Simulation summary

Zr4N in Cmce | DFT (r2SCAN) | unscreened Drude plasma energy 2.43 eV | minimum principal-axis bare plasma energy ħω_p,min 2.29 eV | lowest bulk plasmon energy 16.33 eV | solar-weighted absorptance of an optically thick sample 44 % | light transmittance τ_v of a 10 nm layer 24 % | hyperbolic spectral bandwidth Δ(ħω) 0.00 eV
orthorhombic Ba4PI3 in No. 65 | r²SCAN+rVV10 | unscreened Drude plasma energy 2.69 eV | minimum principal-axis bare plasma energy ħω_p,min 2.61 eV | lowest bulk plasmon energy 1.69 eV | width of the transparent region above the plasmon frequency 0.48 eV | solar-weighted absorptance of an optically thick sample 65 % | light transmittance τ_v of a 10 nm layer 85 %
tetragonal MgTi4Ru5 in No. 123 | DFT (r2SCAN) | unscreened Drude plasma energy 4.84 eV | minimum principal-axis bare plasma energy ħω_p,min 4.68 eV | lowest bulk plasmon energy 11.16 eV | solar-weighted absorptance of an optically thick sample 44 % | light transmittance τ_v of a 10 nm layer 11 % | hyperbolic spectral bandwidth Δ(ħω) 0.00 eV
orthorhombic Sr2AgTe3 in No. 63 | r²SCAN+rVV10 | unscreened Drude plasma energy 1.85 eV | minimum principal-axis bare plasma energy ħω_p,min 1.31 eV | lowest bulk plasmon energy 13.12 eV | solar-weighted absorptance of an optically thick sample 74 % | light transmittance τ_v of a 10 nm layer 91 % | hyperbolic spectral bandwidth Δ(ħω) 0.00 eV
hR24-WB3 | DFT (r2SCAN) | unscreened Drude plasma energy 3.24 eV | minimum principal-axis bare plasma energy ħω_p,min 3.15 eV | solar-weighted absorptance of an optically thick sample 55 % | light transmittance τ_v of a 10 nm layer 31 % | hyperbolic spectral bandwidth Δ(ħω) 0.00 eV | average imaginary part of the interband relative permittivity (800–2500 nm) 15
hexagonal Hf3Zr3ZnSb2 in No. 189 | DFT (r2SCAN) | unscreened Drude plasma energy 2.66 eV | minimum principal-axis bare plasma energy ħω_p,min 1.58 eV | lowest bulk plasmon energy 17.36 eV | solar-weighted absorptance of an optically thick sample 48 % | light transmittance τ_v of a 10 nm layer 23 % | hyperbolic spectral bandwidth Δ(ħω) 0.00 eV
tetragonal LaMg11 in No. 141 | DFT (r2SCAN) | unscreened Drude plasma energy 3.00 eV | minimum principal-axis bare plasma energy ħω_p,min 2.94 eV | lowest bulk plasmon energy 10.58 eV | plasmonic quality factor −ε_1/ε_2 at 633 nm 1.1 | solar-weighted absorptance of an optically thick sample 24 % | light transmittance τ_v of a 10 nm layer 21 %
orthorhombic HfAu3 in No. 59 | DFT (r2SCAN) | unscreened Drude plasma energy 4.76 eV | minimum principal-axis bare plasma energy ħω_p,min 3.72 eV | lowest bulk plasmon energy 12.64 eV | plasmonic quality factor −ε_1/ε_2 at 633 nm 0.00 | solar-weighted absorptance of an optically thick sample 44 % | light transmittance τ_v of a 10 nm layer 29 %